Calculated properties

PBEsol gives Br1 Cl1 Cs2 (#225) a me* of 0.31 m_0.

PBE+D3(BJ) gives Hf2 S8 Ti1 Zr1 (#12) a me* of 0.62 m_0.

PBE predicts that Y3InGa3AlN8 (Pm) has a me* of 0.22 m_0.

r²SCAN gives Cd5 S4 Se2 Te2 Zn3 (#8) a me* of 0.13 m_0.

PBEsol predicts that Cd1 Cl4 Zn1 (#12) has a me* of 0.36 m_0.

r²SCAN gives Mg5 Pb1 Se4 Te2 (#8) a me* of 0.52 m_0.

PBEsol gives Zn4Si3GeN8 (P1) a me* of 0.30 m_0.

PW91 predicts that Ga2 Se3 Te1 Tl2 (#42) (remark: doubtful: the gap is so narrow that the bands may be inverted) has a me* of 0.36 m_0.